DFT results

orthorhombic Er1 K1 Mo2 O8 (space group #60) was studied in r²SCAN, where its bulk modulus K equals 37 GPa.